Calculated properties

Task: estimate the PW91 result for CeAu₄Si₂ in Cmmm (remark: doubtful).
Answer: mean density of states in a window of roughly ±0.2 eV centred on E<sub>F</sub> 1.050 states/eV per atom